With PBEsol + defect scattering theory, we obtain for P_Si in Si2W in No. 139 (remark: not checked against measurements; only the initial slope, as a whole at.% may add far less; may not be converged with the cell's size) a residual resistivity in the dilute limit (averaged over directions) of 6.31 μΩ cm per at.%.

With PBEsol + defect scattering theory, we obtain for Ir_i in CoSi2 in No. 225 (remark: not checked against measurements) a residual resistivity in the dilute limit of 7.19 μΩ cm per at.%.

Calculations on Zr on Al's site in NiAl in Pm-3m with RPBE + defect scattering theory (remark: not checked against measurements) yield a residual resistivity in the dilute limit of 7.77 μΩ cm per at.%.

Calculations on Al on Ti's site in TiSi2 in Cmcm with LAK + defect scattering theory (remark: not checked against measurements) yield a residual resistivity in the dilute limit (averaged over directions) of 44.7 μΩ cm per at.%.

Calculations on N_i in Ag in No. 225 with LAK + defect scattering theory yield a residual resistivity in the dilute limit of 9.25 μΩ cm per at.%.

With PBEsol + defect scattering theory, we obtain for off-center O on the Ir site in Ir in No. 225 a residual resistivity in the dilute limit of 5.10 μΩ cm per at.%.

Calculations on Cl substituting for Al in scandium trialuminide (Al₃Sc) in #221 with PBEsol + defect scattering theory (remark: not checked against measurements) yield a residual resistivity in the dilute limit of 23.7 μΩ cm per at.%.

With RPBE + defect scattering theory, we obtain for Fe on Cu's site in CuAl2 in I4/mcm (remark: not checked against measurements; it's magnetic in only some functionals) a residual resistivity in the dilute limit (averaged over directions) of 7.44 μΩ cm per at.%.

Calculations on interstitial C in Ni2Al3 in P-3m1 with r²SCAN + defect scattering theory (remark: not checked against measurements) yield a residual resistivity in the dilute limit (averaged over directions) of 29.2 μΩ cm per at.%, a residual resistivity in the dilute limit (along a) of 23.4 μΩ cm per at.% and a residual resistivity in the dilute limit (along c) of 40.9 μΩ cm per at.%.

With r²SCAN + defect scattering theory, we obtain for Ni_Al in Al3Zr in No. 139 (Al 4d site, D0_23 structure) (remark: not checked against measurements) a residual resistivity in the dilute limit (averaged over directions) of 18.8 μΩ cm per at.%, a residual resistivity in the dilute limit (along a) of 12.7 μΩ cm per at.% and a residual resistivity in the dilute limit (along c) of 31.1 μΩ cm per at.%.

Calculations on C_i in Al3Cu2 in No. 164 with RPBE + defect scattering theory (remark: not checked against measurements) yield a residual resistivity in the dilute limit (averaged over directions) of 23.3 μΩ cm per at.%.

With PBEsol + defect scattering theory, we obtain for interstitial Cl in Al3Ti in I4/mmm (D022 structure) (remark: not checked against measurements; a host atom left its site as it relaxed) a residual resistivity in the dilute limit (averaged over directions) of 17.3 μΩ cm per at.%.

Calculations on Te on Rh's site in Rh in Fm-3m with RPBE + defect scattering theory yield a residual resistivity in the dilute limit of 3.95 μΩ cm per at.%.

With PBEsol + defect scattering theory, we obtain for B_i in PtSi in No. 62 (remark: not checked against measurements; the crystal distorts easily, so it may depend on the cell; a host atom left its site as it relaxed; another form has nearly the same energy) a residual resistivity in the dilute limit (averaged over directions) of 38.2 μΩ cm per at.%, a residual resistivity in the dilute limit (along a) of 37.1 μΩ cm per at.%, a residual resistivity in the dilute limit (along b) of 29.5 μΩ cm per at.% and a residual resistivity in the dilute limit (along c) of 47.8 μΩ cm per at.%.

With RPBE + defect scattering theory, we obtain for a chlorine dopant on a rhodium site in Rh2 Si1 in Pnma (Rh 4c site with nearest-neighbor Si at 2.47 Å) (remark: not checked against measurements) a residual resistivity in the dilute limit (averaged over directions) of 61.0 μΩ cm per at.%.

Calculations on off-center F on Al's site in Al3Nb in I4/mmm (the 2b Al site, D022 structure) with PBEsol + defect scattering theory (remark: not checked against measurements; only the initial slope, as a whole at.% may add far less) yield a residual resistivity in the dilute limit (averaged over directions) of 225 μΩ cm per at.%.